DFT results

The reaction [C6H5FN]* + HfCl4 → Cl* + [C6H5FN]HfCl3 at a full inhibitor layer of FC6H4NH2 (bound by FC6H4NH2 + OH* → C6H5NF* + H2O; 3.3 per nm²) on amorphous HfO2 surface with an OH density of 6.7 nm⁻² (1.19 nm² periodic slab model) was studied in r2SCAN+rVV10 (remark: not checked against measurements; one patch of a glass that a learned potential made), where its ΔEr for non-interacting reactants going to non-interacting products equals 0.04 eV.
Within transition-state theory on optB88-vdW//r2SCAN+rVV10, the reaction Si-H* + Ru(PhEt)(Et-chd) → Si-Ru(PhEt)(Et-chd·H)* (Ru(PhEt)(Et-chd) = (1-ethyl-1,4-cyclohexadiene)(ethylbenzene)ruthenium) on alpha-cristobalite SiO2(101) with 4.9 surface Si-H sites/nm² (10 Pa gas pressure, 1.63 nm² cell) (remark: r2SCAN+rVV10 missed its lab check on sticking probabilities; a lower path may exist; with estimated vibrations) is found to have a log k (base 10, k in s⁻¹) for the surface reaction from the adsorbed state at 250 °C of -1.9.
(cyclopentadienyl)tris(dimethylamido)hafnium adsorbed on a full inhibitor layer of thiophene (bound by thiophene → C4H3S* + ½ H2; 4.7 per nm²) on clean (111) surface of copper (1.48 nm² periodic slab model) was studied in r2SCAN+rVV10 (remark: not checked against measurements), where its ΔE_ads for the molecularly adsorbed state (negative = stable) equals -0.70 eV.
Within optB88-vdW//r2SCAN+rVV10, H2O adsorbed on a full inhibitor layer of N,N-dimethylaniline (bound by PhNMe2 → C8H10N* + ½ H2; 2.0 per nm²) on clean (110) surface of tungsten (1.48 nm² periodic slab model) (remark: r2SCAN+rVV10 missed its lab check on layers' densities and losses) is found to have a ΔE_ads for the molecularly adsorbed state (negative = stable) of -0.29 eV.
Within rev-vdW-DF2//r2SCAN+rVV10, MoCl5 adsorbed on a full inhibitor layer of phenylphosphonic acid (bound by PhPO3H2 → PC6H6O3* + ½ H2; 4.5 per nm²), less one molecule per cell, on bare TiN(100) (1.78 nm² cell) (remark: not checked against measurements; the adsorbed precursor is ionized, so this holds only at about one per cell) is found to have a ΔE_ads for the molecularly adsorbed state (negative = stable) of -1.66 eV.
The reaction C3H9OSi* + H2 → C3H10OSi + H* at a full inhibitor layer of (dimethylamino)trimethylsilane (bound by SiMe3(NMe2) + H* → SiC3H9* + C2H7N; 2.5 per nm²) on disordered RuO2 layer on Ru(0001), with 3.8 OH per nm² (a model of ruthenium's native oxide) (10 Pa gas pressure, 1.57 nm² cell) was studied in transition-state theory on rev-vdW-DF2//r2SCAN+rVV10 (remark: r2SCAN+rVV10 missed its lab check on layers' densities and losses; an unconfirmed saddle; its electronic state is in doubt; one patch of a glass that a learned potential made; the saddle covers only part of the step; the top comes before the co-reactant splits; with estimated vibrations), where its log10(k_−1/s⁻¹) for the reverse step at 250 °C equals 5.4 and its log10 of the reactive sticking probability at 250 °C equals -5.3.
The reaction O-H* + RuO4 → O-RuO3(OH)* on Si0.5Ge0.5(100) with Si-OH and Ge-H on every dimer, zigzagging between the two sides of the row (10 Pa gas pressure, 1.22 nm² cell) was studied in transition-state theory on r2SCAN+rVV10 (remark: this method missed its lab check on sticking probabilities; a lower path may exist; a lower, reacted state exists; an electron probably moves on adsorption; one random arrangement of the alloy; with estimated vibrations), where its log₁₀ of the Arrhenius prefactor for the surface reaction starting from the adsorbed state, in s⁻¹, at 250 °C equals 12.3 and its log k (base 10, k in s⁻¹) for the surface reaction from the adsorbed state at 250 °C equals 8.5.
Within transition-state theory on rev-vdW-DF2//r2SCAN+rVV10, H2 adsorbed on a full inhibitor layer of butylphosphonic acid (bound by BuPO3H2 + OH* → PC4H10O3* + H2O; 3.4 per nm²) on Mo native oxide, modeled as a-MoO3 with 4.1 OH/nm² (1.46 nm² periodic slab model) (remark: r2SCAN+rVV10 missed its lab check on layers' densities and losses; one patch of a glass that a learned potential made; the reference surface relaxed to a lower form) is found to have a decadic logarithm of the molecular desorption rate constant in s⁻¹ at 150 °C of 12.8, a decadic logarithm of the molecular desorption rate constant in s⁻¹ at 250 °C of 12.8, a decadic logarithm of the molecular desorption rate constant in s⁻¹ at 350 °C of 12.8 and a decadic logarithm of the molecular desorption rate constant in s⁻¹ at 450 °C of 12.7.